Calculated properties

[rev-vdW-DF2] an adatom of Mo on free-standing monolayer MoS2 (2H) under 2% biaxial tension: lowest-energy charge state for a mid-gap Fermi level = 0.00 e